First-principles data

With DFT-HSE06, we obtain for an O vacancy near the interface of SiO2 on Si3N4 (model 2) (interface 1, depth 2.2 Å into a-SiO₂, 2 silicon neighbors) (remark: one site in one model; this method missed its lab check) a (+2/0) charge transition level above the VBM of amorphous Si₃N₄ of 0.16 eV, a trap depth below the conduction band of amorphous Si₃N₄, +2/0 transition of 4.28 eV, a (+2/0) charge transition level above the VBM of amorphous SiO₂ of 2.88 eV, a trap depth below the conduction band of amorphous SiO₂, +2/0 transition of 4.59 eV, a (0/-1) charge transition level above the VBM of amorphous Si₃N₄ of 4.13 eV and a trap depth below the conduction band of amorphous Si₃N₄, 0/-1 transition of 0.31 eV. With DFT-HSE06, we obtain for interstitial H near the interface of amorphous Al2O3 on amorphous Si3N4 (1.1 Å into the amorphous Si3N4 from interface 2, bonded to 1 O at charge +1, bonded to 1 Al + 1 Si at charge -1) (remark: one site in one model; a metastable level; this method missed its lab check) a (0/-1) charge transition level above the VBM of amorphous Si₃N₄ of 1.06 eV, a trap depth below the conduction band of amorphous Si₃N₄, 0/-1 transition of 3.38 eV, a (0/-1) charge transition level above the VBM of amorphous Al₂O₃ of 3.20 eV and a trap depth below the conduction band of amorphous Al₂O₃, 0/-1 transition of 2.23 eV.